Calculated properties

With DFT-PBEsol, we obtain for TaNb₂VN₄ (112̄0) [P6̄m2, No. 187] (7.2 Å thin film) a density of states within about 0.2 eV of the Fermi level of 0.471 states/eV per atom and a spin polarisation near the Fermi level of 1.71 %. With DFT-PBEsol, we obtain for CaRhCoP2 [I-4m2] a density of states within about 0.2 eV of the Fermi level of 0.627 states/eV per atom, a spin polarisation near the Fermi level of 12.01 %, a shear modulus (Hill average) of 79.42 GPa, a Young's modulus (Hill average) of 197.9 GPa, an elastic constant C11 of 228.6 GPa and an elastic constant C12 of 65.68 GPa. Calculations on Y₂ZrZn₃ (101̄0) [P3̄m1, No. 164] (16.8 Å thin film) with HISS yield a density of states within about 0.2 eV of the Fermi level of 0.601 states/eV per atom. With DFT-HSE06, we obtain for a (10-10) film of Sc3RhCu2 (about 8 Å thick ({211} on the underlying cubic axes), with Ni for the outermost Cu) a density of states within about 0.2 eV of the Fermi level of 0.619 states/eV per atom. With DFT-PBEsol, we obtain for the (10-11) surface of U2PN2 [P-3m1] (11.6 Å film) (remark: doubtful: the average over energy may be far from the value at the Fermi level itself, and can even change the other way) a density of states within about 0.2 eV of the Fermi level of 1.708 states/eV per atom. With r2SCAN+D3(BJ), we obtain for Zr2PdAl [P4/mmm] a density of states within about 0.2 eV of the Fermi level of 0.650 states/eV per atom. Calculations on Pt₈Ga [I4/mmm, No. 139] with HISS yield a density of states within about 0.2 eV of the Fermi level of 0.705 states/eV per atom. Calculations on La₃Pt₂NiSn₃ (101̄0) [P6̄2m, No. 189] (19.7 Å thin film) with BEEF-vdW yield a density of states within about 0.2 eV of the Fermi level of 0.465 states/eV per atom. With r2SCAN+SOC, we obtain for CuAu₅Sn₄ (110) [I4, No. 79] (17.8 Å thin film) a density of states within about 0.2 eV of the Fermi level of 0.393 states/eV per atom. Calculations on a (101̄0) slab of ordered Ba₀.₅Sr₀.₅ (approx. thickness 11 Å, Ca instead of the outermost Ba) with DFT-HSE06 yield a density of states within about 0.2 eV of the Fermi level of 1.034 states/eV per atom. Calculations on CaLaRh₄In₂ (112̄0) [P6̄m2, No. 187] (9.1 Å thin film) with DFT-r2SCAN yield a density of states within about 0.2 eV of the Fermi level of 0.827 states/eV per atom. With DFT-r2SCAN, we obtain for Au₂Sn (101) [I4/mmm, No. 139] (10.2 Å thin film) a density of states within about 0.2 eV of the Fermi level of 0.343 states/eV per atom.